Calculated properties

According to r2SCAN, interstitial Li in C in Fd-3m (neutral, 1 unpaired electron) has an interatomic distance r(Li–C) to the 10th closest C atom of 1.97 Å and a bond-stretching force constant k between Li and its 10th closest C atom of 3.4 eV/Å².
At the LAK with a full core hole on r2SCAN geometries level, an O atom (neighbours Zn at 1.83 Å (which has 3 O), Ga at 1.86 Å (4 O), Ga at 1.91 Å (4 O); 3.4 Å from the defect) at an O vacancy (charge +2; the missing O was bonded to 2 In and 2 Zn; nearest metals Zn at 1.8 Å, In at 2.3 Å, In at 2.3 Å, Zn at 2.8 Å and Ga at 3.3 Å) in non-crystalline In–Ga–Zn oxide with [In]:[Ga]:[Zn] = 1:1:2 (remark: such values missed their lab check; a learned potential made the glass) shows a defect-induced shift of the same atom's O K-edge onset of -0.03 eV and an E_centroid(with defect) − E_centroid(without defect) for the same atom's O K-edge absorption of 0.60 eV.
According to r2SCAN, an O atom (neighbours Ga at 1.83 Å (which has 4 O), Zn at 1.89 Å (5 O), In at 2.16 Å (5 O); 2.97 Å from the defect) at an O vacancy (charge 0; the missing O was bonded to 2 In and 1 Ga; nearest metals Ga at 1.5 Å, In at 2.4 Å, In at 2.5 Å, Zn at 2.9 Å and Ga at 2.9 Å) in non-crystalline In–Ga–Zn oxide with [In]:[Ga]:[Zn] = 2:3:1 (remark: not checked against measurements; a learned potential made the glass; with the core hole its sign may differ) has an initial-state contribution to the O 1s binding energy shift from the average over O atoms in the defect-free film of -0.50 eV and an initial-state oxygen 1s core-electron binding energy minus that of the same atom without the defect of -0.31 eV.
At the r2SCAN level, tetragonal (P42/nmc) Hf0.5Zr0.5O2 with Pr on 18.8% of the cation sites and compensating vacancies on 4.69% of the O sites (stress-free, one quasi-random Hf13Zr13Pr6O61 cell) (remark: not checked against measurements; the tetragonal cell is distorted, and is tetragonal only on average; nearer to cubic than to tetragonal; 4f levels left out) shows a calculated electronic band gap (counting any defect levels) of 4.2 eV.
According to r2SCAN+rVV10, ZrO₂ in the polar orthorhombic Pca2_1 phase ((011)-oriented film, +2% biaxial strain) has an avg. polar displacement of anions vs. ideal fluorite lattice sites of 0.266 Å.
According to rev-vdW-DF2//r2SCAN+rVV10, the removal of one surface atom as MgBr2(g) on hydroxylated MgO(111) surface (13.1 bridging OH per nm²) after substitution of 13.1 OH per nm² with Br (in-plane supercell area: 0.92 nm2) (remark: not checked against measurements; a rebuilt layer, which a real surface needn't reach; an upper bound) has an energy required for removal at the least strongly held site found, any ligands being taken from the surface of 2.31 eV.
At the binary-encounter-Bethe (BEB) theory on Hartree-Fock orbitals with an ωB97M-V threshold level, gaseous AlI2 (name: aluminium diiodide) (remark: this method missed its lab check) shows a peak value of the total electron ionisation cross-section Q_ion of 13.9 Å².
According to HSE06 on r2SCAN+rVV10 geometries, polar orthorhombic (Pca21) Hf0.5Zr0.5O2 with Sr on 3.12% of the cation sites and compensating vacancies on 1.56% of the O sites (clamped to the polar phase's (111) plane at +1% biaxial strain, in its own lowest orientation, one quasi-random Zr16Hf15SrO63 cell) (remark: not checked against measurements) has a calculated electronic band gap (counting any defect levels) of 5.2 eV.
At the binary-encounter-Bethe (BEB) theory on G0W0 levels//ωB97X-D3(BJ) level, gaseous PbO (name: lead monoxide) (remark: not checked against measurements; too low, as an outer core shell is left out) shows an electron energy E_max at peak ionization cross section of 66 eV.
According to HSE06 on r2SCAN+rVV10 geometries, the tetragonal polymorph of HfO₂ (P42/nmc) with 6.25% of its cation sites taken by Ca and 12.5% by Ta (stress-free, Hf₂₆Ta₄Ca₂O₆₄ SQS supercell, one configuration) (remark: the same calculation in r2SCAN+rVV10 missed its lab check; the tetragonal cell is distorted, and is tetragonal only on average) has an energy relative to the polar orthorhombic Pca2_1 phase of 33.6 meV per formula unit.
According to CCSD(T) with measured sublimation enthalpies and rev-vdW-DF2's formation energy of the solid, the net deposition reaction MoI₄ (g) + 4 SiH₄ (g) -> MoSi₂ (s) + 2 SiI₂ (g) + 8 H₂ (g) has a ΔH_rxn(298 K) of -1.64 eV.
At the r2SCAN level, cubic Al₃Sc in Pm-3m, No. 221 (L12, balanced biaxial stretching of the (111) plane (equal strains), normal direction free to relax) shows a length of the most stretched Al–Al bond at 10% biaxial strain of 3.176 Å.
At the r2SCAN level, interstitial titanium diffusion in cubic NbC in Fm-3m, No. 225 (remark: not checked against measurements) shows an Em (3D) of 0.80 eV and a dissolution energy of Ti at the rate-limiting saddle point (reference: bulk titanium) of 8.11 eV.
At the level of a mean-field microkinetic model on rev-vdW-DF2 (worse than guessing on published processes), thermal ALD of Ni on Ni(111) from NiCp(NO), then N2O (doses: 10 Pa for 2 s then 100 Pa for 10 s, with 5 s purges) (remark: this model missed its lab check; may miss an oxide, with no Hubbard U; the model has no sink for the precursor's carbon, so any that stays limits growth; no sign that the precursor is stable; the precursor may go on decomposing, so the real window may end far lower; the film may be impure) shows a T_max of the ALD window (temperature scan from 50 to 400 °C) of 400 °C.
According to RPBE on r2SCAN geometries, Zr-site Mg in amorphous ZrB₂ (unweighted average over sites) (remark: not checked against measurements; a learned potential made the glass) has a substitutional formation energy referenced to bulk Mg and bulk Zr of 1.82 eV.
According to HSE06 ΔSCF on r2SCAN+rVV10 geometries, an O atom (in C3H7O; bonded to C, and to 2 Zn of the surface) of the adsorbed product of the step Ti(OiPr)4 → Ti(OiPr)3* + OiPr* on bare wurtzite ZnO(10-10) (coverage 0.75 per nm²) (remark: not checked against measurements; the product may have lower forms) has a ΔBE of O 1s with respect to O bonded to C and Ti in isolated gas-phase titanium tetraisopropoxide of -0.73 eV.
According to LDA, m-phase HfO₂ (P21/c) containing aluminum at 6.25% and tungsten at 3.12% of all cations (stress-free, Hf₂₉Al₂WO₆₄ SQS supercell, one configuration) (remark: not checked against measurements) has an energy relative to the polar orthorhombic Pca2_1 phase of -46.0 meV per formula unit.
At the r2SCAN level, an extra Ir atom in amorphous sp²-bonded BN (charge +1, mean over cells' lowest sites) (remark: the glass is a bond-switching model; the guest binds to a flaw of the glass in some cells) shows a Bader partial charge of iridium of 0.34 e and a total magnetic moment of 0.0 μ_B.
At the r2SCAN ΔSCF level, an arsenic substitutional on germanium complexed with a silicon substitutional on germanium in tetragonal GeO₂ (charge +1, atom: Si with 6 O at 1.79 to 1.93 Å, part of the defect) (remark: such values missed their lab check; the frozen core may make Si's shifts 10 to 20% too large) shows a Si 2p BE shift referenced to the silicon-on-germanium defect with charge 0 of 0.32 eV, an initial-state term of ΔEB(Si 2p) (reference: Si on the Ge site, defect charge 0) of 0.32 eV and a final-state contribution to the Si 2p core-level shift relative to Si on the Ge site in charge state 0 of 0.00 eV.
According to ωB97M-V/SMD//B3LYP-D4 with 12 explicit outer waters and a learned potential's vibrations, the aqueous conversion of [Ti(C6H4O2)2(OH)(H2O)]⁻ (octahedral, singlet, ligand bound by 4 phenolic O) to [Ti(C6H4O2)(C6H5O2)(OH)2(H2O)]⁻ (octahedral, singlet, ligand bound by 3 phenolic O, protonated at phenolic O) (balanced by liquid water; ligand, in any protonation state: catecholate) (remark: not checked against measurements; unsure by about 10 kJ/mol) has a ΔG° at 25 °C of 11.0 kJ mol⁻¹.
At the r2SCAN+rVV10 level, the etch reaction PdCl2(s) + CH3CN(g) → PdCl2(CH3CN)(g) of PdCl₂ in its bulk form in Pnnm shows an overall reaction energy per atom removed of 1.60 eV.
According to PBE0-D3(BJ)/SMD//B3LYP-D4, Hf–N bond cleavage in HfF₃-NH₂ (a cluster model of an oxidized hafnium nitride surface) by HF in aqueous solution (with 3 extra explicit water molecules and 1 M etchant, route where the new group first attaches to the metal) (remark: this method missed its lab check; the change with temperature is unreliable; the metal has fewer neighbors than in many solids, so may react far more easily than its film; the metal may hold too few waters; ωB97M-V's barriers on metals are below measured ones) has a log10 k (Eyring, per bond, k in s⁻¹, 80 °C, 1 M etchant) of 5.1.
According to HSE06 on r2SCAN geometries, the recoil ejection of In from the surface of adsorbate-free In₀.₅Ga₀.₅As(110) (1.46 nm² slab at 0 K, In launched along the outward normal from 0.71 Å below the top atom, 3 bonds to substrate As) (remark: not checked against measurements) has an unrelaxed removal energy of neutral In (all atoms fixed) of 5.30 eV.
According to r2SCAN on HSE06 geometries, a ruthenium substitutional on gallium in wurtzite GaN (charge +2, spin 1/2, about Cs symmetry, nucleus: Ru with 4 N at 1.88 to 1.93 Å, part of the defect and with the most spin) (remark: not checked against measurements) has a ¹⁰¹Ru nuclear quadrupole coupling constant e²qQ/h of 158 MHz.